- amorphous phase of In-Ga-Zn-O with 4:1:1 cation stoichiometry, O atom (bonded to 3 In and 1 Zn at 1.95 to 2.26 Å), quenched sample no. 3, free of defects: LAK on r²SCAN geometries (remark: such values missed their lab check; a learned potential made the glass) ¹⁷O NMR quadrupolar coupling parameter C_Q -1.87 MHz
- amorphous InGaZnO4 (cooled at 3 K/ps), O atom (bonded to 1 Ga and 3 Zn; 3.05 Å from the defect) at an O vacancy holding one H (charge +1; as H on metal; the missing O was bonded to 2 In and 1 Zn; nearest metals Zn at 1.8 Å, In at 2.1 Å, In at 2.1 Å, Ga at 3.3 Å and Zn at 3.5 Å): HSE06 on r²SCAN geometries (remark: such values missed their lab check; a learned potential made the glass) ¹⁷O NMR quadrupolar coupling parameter C_Q -2.63 MHz
- amorphous Ga2O3 (a-Ga2O3), O atom (bonded to 3 Ga; 2.32 Å from the defect) at an O vacancy holding one H (charge +1; as H on metal; the missing O was bonded to 3 Ga; nearest metals Ga at 1.7 Å, Ga at 1.8 Å, Ga at 2.4 Å, Ga at 3.0 Å and Ga at 3.1 Å): LAK on r²SCAN geometries (remark: such values missed their lab check; a learned potential made the glass; includes a lasting rearrangement of the glass) ¹⁷O NMR quadrupolar coupling parameter C_Q 3.98 MHz
- amorphous phase of In-Ga-Zn-O with 1:1:4 cation stoichiometry, O atom (bonded to 1 In and 3 Zn; 3.00 Å from the defect) at an O vacancy holding one H (charge +1; as H on metal; the missing O was bonded to 4 Zn; nearest metals Zn at 1.9 Å, Zn at 2.1 Å, Zn at 2.4 Å, Zn at 2.8 Å and Zn at 2.9 Å): HSE06 on r²SCAN geometries (remark: such values missed their lab check; a learned potential made the glass) ¹⁷O NMR quadrupolar coupling parameter C_Q -3.29 MHz
- amorphous In-Ga-Zn oxide (In:Ga:Zn = 1:1:2), O atom (bonded to 1 In, 1 Ga and 2 Zn; 3.83 Å from the defect) at interstitial H (charge +1; as a hydroxyl; nearest metals Zn at 2.3 Å, Ga at 2.4 Å, Ga at 2.7 Å, Zn at 2.9 Å and Zn at 3.1 Å): HSE06 on r²SCAN geometries (remark: such values missed their lab check; a learned potential made the glass; includes a lasting rearrangement of the glass) ¹⁷O NMR quadrupolar coupling parameter C_Q -2.54 MHz
- amorphous phase of In-Ga-Zn-O with 5:1:3 cation stoichiometry, O atom (bonded to 2 In and 2 Zn; 3.29 Å from the defect) at an O vacancy (charge 0; the missing O was bonded to 1 Ga and 2 Zn; nearest metals Ga at 1.6 Å, Zn at 1.7 Å, Zn at 1.8 Å, In at 3.0 Å and Ga at 3.4 Å): HSE06 on r²SCAN geometries (remark: such values missed their lab check; a learned potential made the glass) ¹⁷O NMR quadrupolar coupling parameter C_Q -1.75 MHz
- amorphous In-Ga mixed oxide with a molar In-to-Ga ratio of 1:1, O atom (bonded to 1 In and 2 Ga; 3.83 Å from the defect) at interstitial H (charge +1; as a hydroxyl; nearest metals In at 2.7 Å, In at 2.7 Å, Ga at 2.8 Å, In at 2.8 Å and In at 2.9 Å): LAK on r²SCAN geometries (remark: such values missed their lab check; a learned potential made the glass; includes a lasting rearrangement of the glass) ¹⁷O NMR quadrupolar coupling parameter C_Q 4.67 MHz
- amorphous In-Ga-Zn oxide (In:Ga:Zn = 2:3:1), O atom (bonded to 3 Ga; 3.09 Å from the defect) at an O vacancy (charge +2; the missing O was bonded to 1 In and 2 Ga; nearest metals In at 2.1 Å, Ga at 2.3 Å, Ga at 2.5 Å, Ga at 2.6 Å and Ga at 3.5 Å): r2SCAN (remark: such values missed their lab check; a learned potential made the glass) ¹⁷O NMR quadrupolar coupling parameter C_Q 5.14 MHz, electric-field-gradient (EFG) asymmetry η 0.69